First-principles data

compound & system & functional & remark & initial-state ΔBE(Zn 1s) vs. the Zn mean in the defect-free film [eV] & defect-induced initial-state shift in the Zn 1s binding energy of the same atom [eV] \\
\hline
amorphous InGaZnO4 of low density (5.53 g/cm³) & Zn atom (bonded to 4 O; 3.63 Å from the defect) at an O vacancy (charge 0; the missing O was bonded to 3 In and 1 Ga; nearest metals In at 2.2 Å, Ga at 2.2 Å, In at 2.4 Å, In at 2.8 Å and In at 3.0 Å) & r2SCAN meta-GGA & not checked against measurements; a learned potential made the glass; with the core hole its sign may differ & 0.27 & 0.34 \\
a-Ga-Zn-O (cation ratio Ga:Zn = 2:1) & Zn atom (bonded to 4 O; 3.88 Å from the defect) at interstitial H (charge +1; as a hydroxyl; nearest metals Ga at 2.4 Å, Ga at 2.5 Å, Zn at 2.8 Å, Zn at 2.9 Å and Zn at 3.3 Å) & r2SCAN meta-GGA & not checked against measurements; a learned potential made the glass; includes a lasting rearrangement of the glass; without the cell's charged background, about 0.2 eV higher per unit of positive charge; with the core hole its sign may differ & 0.25 & 0.32 \\
amorphous multicomponent oxide with In, Ga and Zn cations in a mole ratio of 4:1:1 & Zn atom (bonded to 4 O; 3.06 Å from the defect) at interstitial H (charge -1; as a hydroxyl; nearest metals In at 2.4 Å, Zn at 2.6 Å, In at 2.8 Å, In at 2.8 Å and In at 3.1 Å) & r2SCAN meta-GGA & not checked against measurements; a learned potential made the glass; metals trap two of the electrons, and in HSE06 such forms are almost never as stable as charge +1; includes a lasting rearrangement of the glass; without the cell's charged background, about 0.2 eV higher per unit of positive charge; with the core hole its sign may differ & 0.23 & 0.06 \\
amorphous multicomponent oxide with In, Ga and Zn cations in a mole ratio of 4:2:3 & Zn atom (bonded to 4 O; 3.83 Å from the defect) at an O vacancy (charge +2; the missing O was bonded to 1 In, 1 Ga and 1 Zn; nearest metals Zn at 2.2 Å, In at 2.2 Å, Ga at 2.3 Å, Zn at 3.3 Å and In at 3.4 Å) & r2SCAN meta-GGA & not checked against measurements; a learned potential made the glass; without the cell's charged background, about 0.2 eV higher per unit of positive charge; with the core hole its sign may differ & -0.54 & -0.67 \\
amorphous In-Ga-Zn oxide (In:Ga:Zn = 3:2:1) & Zn atom (bonded to 4 O; 3.68 Å from the defect) at interstitial H (charge +1; as a hydroxyl; nearest metals Ga at 2.4 Å, Zn at 2.5 Å, Ga at 3.1 Å, In at 3.2 Å and Zn at 3.7 Å) & r2SCAN meta-GGA & not checked against measurements; a learned potential made the glass; without the cell's charged background, about 0.2 eV higher per unit of positive charge; with the core hole its sign may differ & -0.30 & 0.03 \\
a-In-Zn-O (cation ratio In:Zn = 1:1) & Zn atom (bonded to 4 O; 3.55 Å from the defect) at interstitial H (charge -1; as H on metal; nearest metals Zn at 1.7 Å, Zn at 1.8 Å, In at 2.8 Å, Zn at 2.9 Å and Zn at 3.1 Å) & r2SCAN meta-GGA & not checked against measurements; a learned potential made the glass; usually not the lowest form at this charge; without the cell's charged background, about 0.2 eV higher per unit of positive charge; with the core hole its sign may differ & 0.53 & -0.12 \\
amorphous multicomponent oxide with In, Ga and Zn cations in a mole ratio of 5:1:3 & Zn atom (bonded to 5 O; 3.92 Å from the defect) at an O vacancy (charge 0; the missing O was bonded to 1 Ga and 2 Zn; nearest metals Ga at 1.6 Å, Zn at 1.7 Å, Zn at 1.8 Å, In at 3.0 Å and Ga at 3.4 Å) & r2SCAN meta-GGA & not checked against measurements; a learned potential made the glass; with the core hole its sign may differ & -0.05 & 0.00 \\
amorphous multicomponent oxide with In, Ga and Zn cations in a mole ratio of 10:1:1 & Zn atom (bonded to 4 O; 3.88 Å from the defect) at an O vacancy (charge +2; the missing O was bonded to 3 In; nearest metals In at 1.9 Å, In at 2.2 Å, In at 2.6 Å, In at 3.5 Å and In at 3.7 Å) & r2SCAN meta-GGA & not checked against measurements; a learned potential made the glass; the structure isn't a minimum in HSE06; includes a lasting rearrangement of the glass; without the cell's charged background, about 0.2 eV higher per unit of positive charge; with the core hole its sign may differ & -0.71 & -0.42 \\
amorphous multicomponent oxide with In, Ga and Zn cations in a mole ratio of 2:1:3 & Zn atom (with a share of the trapped electrons; neighbours O at 1.96, 2.01 and 2.07 Å; nearest metal In at 2.59 Å; 3.77 Å from the defect) at an O vacancy holding one H (charge -1; as H on metal; the missing O was bonded to 2 In and 2 Zn; nearest metals Zn at 1.9 Å, In at 1.9 Å, Zn at 2.3 Å, In at 2.6 Å and Zn at 3.7 Å) & r2SCAN meta-GGA & not checked against measurements; a learned potential made the glass; it may ionize in a larger cell; metals trap two of the electrons, and in HSE06 such forms are almost never as stable as charge +1; without the cell's charged background, about 0.2 eV higher per unit of positive charge; with the core hole its sign may differ & 0.75 & 0.69 \\
amorphous multicomponent oxide with In, Ga and Zn cations in a mole ratio of 2:1:1 & Zn atom (bonded to 4 O; 3.66 Å from the defect) at an O vacancy holding one H (charge -1; as H on metal; the missing O was bonded to 1 In and 2 Ga; nearest metals Ga at 1.9 Å, In at 2.0 Å, Ga at 2.7 Å, Zn at 3.1 Å and Zn at 3.3 Å) & r2SCAN meta-GGA & not checked against measurements; a learned potential made the glass; it may ionize in a larger cell; metals trap two of the electrons, and in HSE06 such forms are almost never as stable as charge +1; without the cell's charged background, about 0.2 eV higher per unit of positive charge; with the core hole its sign may differ & 0.14 & 0.14 \\
amorphous multicomponent oxide with In, Ga and Zn cations in a mole ratio of 1:1:2 & Zn atom (neighbours O at 1.89, 1.92 and 1.94 Å; H at 1.75 Å; nearest metal Ga at 2.92 Å; 1.75 Å from the defect) at an O vacancy holding one H (charge +1; as H on metal; the missing O was bonded to 2 In and 2 Zn; nearest metals Zn at 1.9 Å, In at 2.1 Å, In at 2.5 Å, Zn at 3.0 Å and Ga at 3.4 Å) & r2SCAN meta-GGA & not checked against measurements; a learned potential made the glass; without the cell's charged background, about 0.2 eV higher per unit of positive charge; with the core hole its sign may differ & 0.19 & 0.79 \\
amorphous In-Ga-Zn oxide (In:Ga:Zn = 1:2:1) & Zn atom (bonded to 3 O; to 5 O without the defect; 2.46 Å from the defect) at an O vacancy (charge 0; the missing O was bonded to 1 In, 2 Ga and 1 Zn; nearest metals In at 1.4 Å, Ga at 1.8 Å, Zn at 2.5 Å, Ga at 2.5 Å and Ga at 3.5 Å) & r2SCAN meta-GGA & not checked against measurements; a learned potential made the glass; with the core hole its sign may differ & 0.73 & 0.85 \\
amorphous In-Zn oxide (In:Zn = 1:2) & Zn atom (bonded to 5 O; 3.64 Å from the defect) at an O vacancy holding one H (charge -1; as H on metal; the missing O was bonded to 2 In and 2 Zn; nearest metals Zn at 1.9 Å, Zn at 2.0 Å, In at 2.2 Å, In at 2.4 Å and Zn at 3.3 Å) & r2SCAN meta-GGA & not checked against measurements; a learned potential made the glass; it may ionize in a larger cell; metals trap two of the electrons, and in HSE06 such forms are almost never as stable as charge +1; without the cell's charged background, about 0.2 eV higher per unit of positive charge; with the core hole its sign may differ & -0.06 & -0.03 \\
amorphous multicomponent oxide with In, Ga and Zn cations in a mole ratio of 2:1:2 & Zn atom (bonded to 4 O; 2.29 Å from the defect) at an O vacancy (charge +2; the missing O was bonded to 1 Ga and 3 Zn; nearest metals Ga at 2.1 Å, Zn at 2.2 Å, Zn at 2.3 Å, Zn at 2.7 Å and Zn at 3.2 Å) & r2SCAN meta-GGA & not checked against measurements; a learned potential made the glass; includes a lasting rearrangement of the glass; without the cell's charged background, about 0.2 eV higher per unit of positive charge; with the core hole its sign may differ & 0.33 & 0.38 \\
amorphous multicomponent oxide with In, Ga and Zn cations in a mole ratio of 1:3:6 & Zn atom (bonded to 4 O; 3.88 Å from the defect) at interstitial H (charge -1; as H on metal; nearest metals Zn at 1.6 Å, Zn at 1.6 Å, In at 2.7 Å, Zn at 3.1 Å and Zn at 3.2 Å) & r2SCAN meta-GGA & not checked against measurements; a learned potential made the glass; usually not the lowest form at this charge; includes a lasting rearrangement of the glass; without the cell's charged background, about 0.2 eV higher per unit of positive charge; with the core hole its sign may differ & -0.09 & 0.08 \\
a-In-Zn-O (cation ratio In:Zn = 1:3) & Zn atom (with a share of the trapped electrons; neighbours O at 1.98, 2.01 and 2.01 Å; nearest metal Zn at 2.45 Å; 2.57 Å from the defect) at interstitial H (charge -1; as a hydroxyl; nearest metals Zn at 2.3 Å, Zn at 2.5 Å, Zn at 2.6 Å, In at 2.7 Å and Zn at 3.0 Å) & r2SCAN meta-GGA & not checked against measurements; a learned potential made the glass; it may ionize in a larger cell; metals trap two of the electrons, and in HSE06 such forms are almost never as stable as charge +1; without the cell's charged background, about 0.2 eV higher per unit of positive charge; with the core hole its sign may differ & 0.34 & 0.37 \\
amorphous Ga-Zn oxide (Ga:Zn = 1:5) & Zn atom (with a share of the trapped electrons; neighbours O at 1.95, 2.09 and 2.10 Å; nearest metal Zn at 2.46 Å; 3.05 Å from the defect) at interstitial H (charge -1; as a hydroxyl; nearest metals Zn at 2.5 Å, Zn at 2.6 Å, Zn at 2.7 Å, Zn at 3.0 Å and Zn at 3.0 Å) & r2SCAN meta-GGA & not checked against measurements; a learned potential made the glass; it may ionize in a larger cell; metals trap two of the electrons, and in HSE06 such forms are almost never as stable as charge +1; without the cell's charged background, about 0.2 eV higher per unit of positive charge; with the core hole its sign may differ & -0.02 & 0.82 \\
amorphous multicomponent oxide with In, Ga and Zn cations in a mole ratio of 2:3:1 & Zn atom (bonded to 5 O; 3.43 Å from the defect) at interstitial H (charge +1; as a hydroxyl; nearest metals Ga at 2.4 Å, In at 2.4 Å, Zn at 2.5 Å, Ga at 2.6 Å and Ga at 2.9 Å) & r2SCAN meta-GGA & not checked against measurements; a learned potential made the glass; without the cell's charged background, about 0.2 eV higher per unit of positive charge; with the core hole its sign may differ & 0.62 & 0.03 \\
amorphous multicomponent oxide with In, Ga and Zn cations in a mole ratio of 3:1:2 & Zn atom (bonded to 4 O; 3.89 Å from the defect) at an O vacancy holding one H (charge +1; as H on metal; the missing O was bonded to 2 In and 2 Zn; nearest metals Zn at 1.8 Å, In at 2.1 Å, In at 2.5 Å, Zn at 2.6 Å and In at 3.1 Å) & r2SCAN meta-GGA & not checked against measurements; a learned potential made the glass; without the cell's charged background, about 0.2 eV higher per unit of positive charge; with the core hole its sign may differ & -0.11 & 0.01 \\
amorphous multicomponent oxide with In, Ga and Zn cations in a mole ratio of 1:3:2 & Zn atom (bonded to 4 O; 3.59 Å from the defect) at an O vacancy (charge 0; the missing O was bonded to 3 Ga; nearest metals Ga at 1.4 Å, Ga at 1.6 Å, Ga at 3.3 Å, Zn at 3.3 Å and Zn at 3.3 Å) & r2SCAN meta-GGA & not checked against measurements; a learned potential made the glass; with the core hole its sign may differ & -0.18 & -0.14 \\
amorphous In-Zn oxide (In:Zn = 2:1) & Zn atom (bonded to 4 O; 3.79 Å from the defect) at an O vacancy (charge +2; the missing O was bonded to 4 In; nearest metals In at 2.0 Å, In at 2.1 Å, In at 2.3 Å, In at 2.6 Å and In at 3.4 Å) & r2SCAN meta-GGA & not checked against measurements; a learned potential made the glass; without the cell's charged background, about 0.2 eV higher per unit of positive charge; with the core hole its sign may differ & -0.02 & 0.19 \\
amorphous multicomponent oxide with In, Ga and Zn cations in a mole ratio of 1:1:4 & Zn atom (bonded to 4 O; 3.91 Å from the defect) at interstitial H (charge +1; as a hydroxyl; nearest metals Zn at 2.5 Å, In at 2.6 Å, Ga at 2.7 Å, In at 2.8 Å and Zn at 2.9 Å) & r2SCAN meta-GGA & not checked against measurements; a learned potential made the glass; without the cell's charged background, about 0.2 eV higher per unit of positive charge; with the core hole its sign may differ & -0.56 & -0.23 \\
amorphous multicomponent oxide with In, Ga and Zn cations in a mole ratio of 2:2:1 & Zn atom (bonded to 4 O; 2.60 Å from the defect) at interstitial H (charge +1; as a hydroxyl; nearest metals Zn at 2.3 Å, In at 2.5 Å, Zn at 2.6 Å, In at 2.6 Å and In at 2.8 Å) & r2SCAN meta-GGA & not checked against measurements; a learned potential made the glass; without the cell's charged background, about 0.2 eV higher per unit of positive charge; with the core hole its sign may differ & 0.04 & -0.03 \\
amorphous multicomponent oxide with In, Ga and Zn cations in a mole ratio of 3:1:1 & Zn atom (bonded to 4 O; 3.42 Å from the defect) at an O vacancy holding one H (charge +1; as H on metal; the missing O was bonded to 2 In and 1 Zn; nearest metals In at 1.8 Å, Zn at 1.9 Å, In at 2.1 Å, In at 3.3 Å and Zn at 3.4 Å) & r2SCAN meta-GGA & not checked against measurements; a learned potential made the glass; includes a lasting rearrangement of the glass; without the cell's charged background, about 0.2 eV higher per unit of positive charge; with the core hole its sign may differ & -0.19 & -0.03 \\